At the r2SCAN level, an In atom (bonded to 5 O; to 6 O without the defect; 3.43 Å from the defect) at an O vacancy holding two H (charge 0; as two H on metals; the missing O was bonded to 1 In, 1 Ga and 2 Zn; nearest metals Ga at 1.9 Å, Zn at 2.1 Å, Zn at 3.1 Å, In at 3.3 Å and In at 3.4 Å) in InGaZnO4 quenched into the amorphous state at 270 K ps⁻¹ (remark: such values missed their lab check, which had only other elements; a learned potential made the glass; includes a lasting rearrangement of the glass) shows a ¹¹⁵In NMR quadrupolar coupling parameter C_Q of 266 MHz and an asymmetry parameter of the nuclear quadrupole interaction of 0.33.
According to transition-state theory on rev-vdW-DF2//r²SCAN+rVV10, the reaction C6H9* + H2O → hexyne + OH* at a full inhibitor layer of 3-hexyne (bound by hexyne → C6H9* + ½ H2; 3.3 per nm²) on clean Mo(110) surface (surface cell area 1.54 nm², p = 10 Pa) (remark: r2SCAN+rVV10 missed its lab check on layers' densities and losses) has a kB T² d ln k/dT for the reaction from the adsorbed state at 250 °C of 0.39 eV, a log10 of the rate constant from the adsorbed state in s⁻¹ at 250 °C of 9.5, a log10 of the reverse rate constant in s⁻¹ at 250 °C of 4.9, an Ea,des of the gaseous product at 250 °C (Arrhenius) of 1.93 eV, a log10 k_des (k_des in s⁻¹) for the gaseous product at 250 °C of 1.4 and a log10 of the reaction probability per surface collision at 250 °C of -7.6.
At the ωB97M-V//ωB97X-D3(BJ) level, gaseous Mo(C2H4)(CO)3⁻ (anion of: tricarbonyl(ethylene)molybdenum) shows a ground state multiplicity M of 2.
At the r²SCAN+rVV10 level, the reaction O-[C4H12NSi]* + CoCp2 → O-Co(C5H5)* + [C4H12NSi]C5H5 (CoCp2 = bis(cyclopentadienyl)cobalt) at a full inhibitor layer of bis(dimethylamino)dimethylsilane (bound by SiMe2(NMe2)2 + H* → SiC4H12N* + C2H7N; 2.1 per nm²), less one molecule per cell, on amorphous SiO2 with 4.1 OH per nm² (1.45 nm² cell) (remark: not checked against measurements; from a constrained structure, not a true saddle; one patch of a glass that a learned potential made; the reference layer relaxed to a lower form; the slab has a lower form) shows a transition-state energy relative to the separated reactants of 2.67 eV and a barrier height measured from the adsorbed state of 3.34 eV.
At the r²SCAN+rVV10//rev-vdW-DF2 level, adsorbed cyclo-CH(CH2CH3)CH2CH2CH2CH2CH2 on the (10-15) surface of ruthenium (remark: the same calculation in rev-vdW-DF2 missed its lab check) shows an energy of adsorption (negative = exothermic) of -1.48 eV and a formation energy relative to CH4(g) and H2(g) of 4.22 eV.
At the r²SCAN+rVV10 level, the reaction O-H* + WF6 → O-WF5* + HF (first ligand exchange) on hydroxylated monoclinic-phase HfO2 (-111), OH site density 2.3 per nm² terminal plus 2.3 per nm² bridging (slab model with a 1.31 nm² lateral cell) (remark: other bonds change too) shows a ZPE shift of the initial-state adsorption energy (before reaction) of 0.10 eV and a zero-point energy correction to the reaction energy from the separated reactants to the separated products of -0.05 eV.
According to r²SCAN-D4//ωB97X-D3(BJ), the gas-phase dissociative electron attachment e⁻ + GeCl3(NHtBu) → GeCl2(NHtBu)⁻ + Cl (remark: not checked against measurements) has a 0 K thermochemical limit for the reaction of 0.79 eV.
At the optB88-vdW//r²SCAN+rVV10 level, the reaction O-[C3H9Si]* + Mo(NtBu)2(NMe2)2 → O-Mo(NtBu)2(NMe2)* + [C3H9Si]NMe2 (Mo(NtBu)2(NMe2)2 = bis(tert-butylimido)bis(dimethylamido)molybdenum) at a full inhibitor layer of (dimethylamino)trimethylsilane (bound by SiMe3(NMe2) + H* → SiC3H9* + C2H7N; 2.7 per nm²), less one molecule per cell, on amorphous Al2O3 film surface with an areal OH density of 7.2/nm² (1.11 nm² of surface per supercell) (remark: not checked against measurements; one patch of a glass that a learned potential made; the slab has a lower form) shows a transition-state energy relative to the separated reactants of 0.25 eV, a reaction energy from the separated reactants to the adsorbed products of -0.24 eV and an energy of the separated products relative to the separated reactants of -0.19 eV.